Computed values

Within r2SCAN molecular dynamics, the recoil ejection of O from the surface of clean Al(100) + 0.8 O/nm² (kick along the outward normal to the O atom, which has 3 O-Al bonds to the surface and is outermost, 1.27 nm² cell at 0 K, one trajectory after a recoil of 9.129 eV) is found to have an increase in potential energy at t = 5.24 fs of 1.11 eV, an increase in potential energy at t = 11.12 fs of 3.44 eV, an increase in potential energy at t = 17.1 fs of 5.21 eV, an increase in potential energy at t = 26.12 fs of 6.27 eV, an increase in potential energy at t = 36.97 fs of 6.87 eV and an increase in potential energy at t = 47.34 fs of 7.30 eV.
The recoil ejection of HfCl from the surface of initially bare monoclinic HfO2(-111), then modified (O replaced by 2 Cl: 0.8 per nm²) (kick along the outward normal to the group HfCl as a whole with ligands that it shared with its neighbours, which has 6 Hf-O and 1 Cl-Hf bonds to the surface and whose Hf lies 2.45 Å below the highest atom, 1.31 nm² cell at 0 K, one trajectory after a recoil of 19.76 eV) was studied in r2SCAN molecular dynamics, where its increase in potential energy at t = 115.48 fs equals 11.11 eV, its increase in potential energy at t = 136.21 fs equals 12.03 eV, its increase in potential energy at t = 161.86 fs equals 11.93 eV, its increase in potential energy at t = 194.52 fs equals 13.92 eV, its increase in potential energy at t = 226.91 fs equals 14.08 eV and its increase in potential energy at t = 256.91 fs equals 13.36 eV.
One impact of a neutral 50 eV Ar atom on clean (110) surface of tungsten (incident at 75° from the normal, on a line that passes 1.83 Å from W at the top and 1.43 Å from W at the top, slab at 0 K, depths below the host's highest atom, negative above it) was studied in r2SCAN molecular dynamics (remark: one trajectory, not a mean), where its increase in potential energy at t = 25.9 fs equals 0.02 eV, its increase in potential energy at t = 30.1 fs equals 0.11 eV, its increase in potential energy at t = 63.9 fs equals 2.41 eV, its increase in potential energy at t = 78.6 fs equals 3.70 eV, its increase in potential energy at t = 89.9 fs equals 1.98 eV and its increase in potential energy at t = 119.6 fs equals 0.49 eV.
The recoil ejection of Ti from the surface of initially bare TiN(100), then modified (N replaced by 2 O: 11.2 per nm²) (kick along the outward normal to the Ti atom, which has 5 Ti-O bonds to the surface and lies 0.44 Å below the highest atom, 0.71 nm² cell at 0 K, one trajectory after a recoil of 11.6 eV) was studied in r2SCAN molecular dynamics, where its increase in potential energy at t = 90.08 fs equals 8.89 eV, its increase in potential energy at t = 118.15 fs equals 8.72 eV and its increase in potential energy at t = 157.45 fs equals 9.25 eV.
Within r2SCAN molecular dynamics, the recoil ejection of NH from the surface of β-Si₃N₄(0001) with 6.0 F per nm² and 6.0 NH per nm² (kick 25° from the outward normal at a random open azimuth to the group NH as a whole, which has 2 N-Si bonds to the surface and whose N lies 1.32 Å below the highest atom, 1.50 nm² cell at 0 K, one trajectory after a recoil of 11.47 eV) is found to have an increase in potential energy at t = 5.43 fs of 3.23 eV, an increase in potential energy at t = 11.43 fs of 7.04 eV, an increase in potential energy at t = 20.79 fs of 8.25 eV, an increase in potential energy at t = 32.24 fs of 8.67 eV, an increase in potential energy at t = 42.5 fs of 8.37 eV and an increase in potential energy at t = 53.44 fs of 8.17 eV.
One impact of a neutral 50 eV Ar atom on bare amorphous Al2O3 (incident along the normal, on a line that passes 0.79 Å from O 0.6 Å below the top and 0.88 Å from Al 1.2 Å below the top, slab at 0 K, depths below the host's highest atom, negative above it) was studied in r2SCAN molecular dynamics (remark: one trajectory, not a mean; a learned potential made the glass), where its increase in potential energy at t = 198.9 fs equals 17.48 eV.
Within r2SCAN molecular dynamics, the recoil ejection of SiH3 from the surface of Si(110), with one H on each top Si atom, then modified (added H: 9.6 per nm²) (kick along the outward normal to the group SiH3 as a whole, which has 1 Si-Si bond to the surface and whose Si lies 2.44 Å below the highest atom, 1.25 nm² cell at 0 K, one trajectory after a recoil of 8.292 eV) is found to have an increase in potential energy at t = 7.39 fs of 0.36 eV, an increase in potential energy at t = 14.99 fs of 0.48 eV, an increase in potential energy at t = 22.61 fs of 0.14 eV, an increase in potential energy at t = 29.8 fs of 0.44 eV, an increase in potential energy at t = 37.55 fs of 1.11 eV and an increase in potential energy at t = 45.65 fs of 1.53 eV.
Within r2SCAN molecular dynamics, the recoil ejection of Br from the surface of initially bare Cu(110), then modified (added Br: 2.8 per nm²) (kick along the outward normal to the Br atom, which has 2 Br-Cu bonds to the surface and is outermost, 0.72 nm² cell at 0 K, one trajectory after a recoil of 3.941 eV) is found to have an increase in potential energy at t = 17.18 fs of 0.62 eV, an increase in potential energy at t = 37.69 fs of 1.54 eV, an increase in potential energy at t = 62.6 fs of 2.32 eV, an increase in potential energy at t = 87.82 fs of 2.81 eV, an increase in potential energy at t = 123.06 fs of 3.05 eV and an increase in potential energy at t = 158.93 fs of 3.14 eV.
One impact of a neutral 25 eV Ar atom on single-silanol α-cristobalite SiO₂(101) (4.9 nm⁻²) dosed with 4.9 nm⁻² HCl (incident along the normal, aimed at a point 0.1 Å from the highest Si atom, on a line that passes 1.42 Å from Cl 2.3 Å above the top and 0.07 Å from H 0.8 Å above the top, slab at 0 K, depths below the host's highest atom, negative above it) was studied in r2SCAN molecular dynamics (remark: the total energy wasn't well conserved; one trajectory, not a mean), where its increase in potential energy at t = 484.3 fs equals 3.99 eV.
The recoil ejection of GeO from the surface of bare p(2×2) buckled-dimer (100) surface of germanium modified by adding 0.8 oxygen atoms per square nanometer (kick along the outward normal to the group GeO as a whole with ligands that it shared with its neighbours, which has 2 Ge-Ge and 1 O-Ge bonds to the surface and whose Ge lies 0.07 Å below the highest atom, 1.28 nm² cell at 0 K, one trajectory after a recoil of 5.461 eV) was studied in r2SCAN molecular dynamics, where its increase in potential energy at t = 15.89 fs equals 1.02 eV, its increase in potential energy at t = 36.34 fs equals 2.06 eV, its increase in potential energy at t = 63.34 fs equals 2.71 eV, its increase in potential energy at t = 90.34 fs equals 3.00 eV, its increase in potential energy at t = 117.34 fs equals 3.48 eV and its increase in potential energy at t = 156.34 fs equals 3.69 eV.